DFT results

Al diffusion along the Σ5 (001) twist grain boundary in bcc Mo; RPBE (remark: the same calculation in r2SCAN missed its lab check); segregation energy relative to the most stable site in bulk Mo (negative = favourable) -0.23 eV
H diffusion along the coincidence interface of Mo(110) with N-terminated TiN(111), matched at 14:13 surface cells, rotated by 0.8°, TiN strained by 0.2% and -2.7%; DFT (PBEsol) (remark: the same calculation in r2SCAN missed its lab check; an idealized interface); segregation energy relative to the most stable site in bulk Mo (negative = favourable) -0.78 eV
diffusion of C along the Mo(110)–Ru(0001) coincidence boundary, 15:16 surface unit cells, twist angle 24.7°, in-plane strain in Ru of 3% and 0.9%; RPBE (remark: the same calculation in r2SCAN missed its lab check; an idealized interface); segregation energy relative to the most stable site in bulk Mo (negative = favourable) -1.07 eV